Calculated properties

With r2SCAN+rVV10, we obtain for Pt2Te3S (P63mc) a magnetic moment of 0.00 μB per atom.